Calculated properties

r2SCAN+rVV10 run on CuPt-type In0.5Ga0.5P(11-20) surface finished: surface formation energy = 0.85 J/m2
r2SCAN run on YCu2Ge2(112) surface (I4/mmm) finished: surface formation energy = 1.28 J/m2
r2SCAN run on V2B(112) surface (I4/m) finished: surface formation energy = 3.54 J/m2
PBEsol run on Ti4GeN2 (Cmcm), (131) surface finished: surface formation energy = 2.05 J/m2